First-principles data

When Hg3BeS4 (space group P-43m) (at 2 GPa) is calculated with r²SCAN, the calculated band gap is 0.78 eV.
We ran AM05 on Pb2RuTaO6 (space group P4/mmm) (-2% biaxial strain in the (110) plane) and found that its density of states within about 0.2 eV of the Fermi level is 0.397 states/eV per atom, its spin polarisation near the Fermi level is -15.41 % and its largest spin moment on one atom is 0.433 μB.
When SrFeCr2O8 (space group P-3m1) (+2% uniaxial strain along [11-20]) is calculated with LDA, the density of states within about 0.4 eV of the Fermi level is 0.267 states/eV per atom, the spin polarisation near the Fermi level is -98.41 % and the largest spin moment on one atom is 3.498 μB.
When ZrMnO3 (space group R3c) (+1.5% biaxial strain in the (0001) plane) is calculated with LDA+U, the net moment is 0.00 μB per atom.
We ran PBEsol0 on TaScCa2O6 (space group P4/mmm) (on the lattice of Sr2ScTaO6) and found that its calculated band gap is 3.94 eV.
When GaIr2Mn (space group Fm-3m) is calculated with MACE-MPA-0 (machine-learned potential), the longitudinal speed of sound in a polycrystal is 4.664 km/s, the transverse speed of sound in a polycrystal is 2.118 km/s and the elastic Debye temperature is 294.5 K.
We ran WC on MgHgZn3Se5 (space group Imm2) and found that its calculated smallest direct gap is 0.921 eV.
We ran r²SCAN on Zn3Ga2RuLu3 (space group P-62m) (on the lattice of Sc3RuGa2Zn3) and found that its mean distance to the nearest neighbour is 2.607 Å and its mean distance from the Lu site to its 15 nearest neighbours is 3.114 Å.
When InAlS2 (space group I-42d) is calculated with PBEsol, the mean electron mass is 0.34 electron masses.
When NiCaCl6 (space group R-3) is calculated with PET-OMAD-S (machine-learned potential), the shear modulus (Hill average) is 10.78 GPa, the Young's modulus (Hill average) is 28.91 GPa, the elastic constant C11 is 40.08 GPa, the elastic constant C12 is 19.89 GPa, the elastic constant C13 is 25.31 GPa and the elastic constant C33 is 58.75 GPa.
When AlAgClBr3 (space group P1) is calculated with PBEsol, the volume is 31.0 Å³ per atom.
We ran PET-OMat-S (machine-learned potential) on NiCo2Fe5 (space group I4/mmm) and found that its volume is 11.5 Å³ per atom.
We ran PET-OMat-S (machine-learned potential) on tetrataenite (FeNi) (+1.12% shear strain between [100] and [001]) and found that its energy relative to the unstrained cell is 0.535 meV/atom and its shear stress is 1.363 GPa.
When Pd9Fe7 (space group I4/mmm) (+0.5% biaxial strain in the (110) plane) is calculated with r²SCAN (remark: not the ground state), the density of states within about 0.4 eV of the Fermi level is 0.945 states/eV per atom, the spin polarisation near the Fermi level is -17.57 %, the largest spin moment on one atom is 3.436 μB, the energy relative to the unstrained cell is 0.535 meV/atom and the mean in-plane stress, positive in tension is 1.256 GPa.
When BaCdO2 (space group P4/nmm) is calculated with PET-OMat-S (machine-learned potential) (remark: without LO-TO splitting), the top optical phonon is 454 cm⁻¹.
We ran PBEsol on Pt6Eu2Si (space group C2/m) and found that its mean distance from the Eu site to its 17 nearest neighbours is 3.247 Å.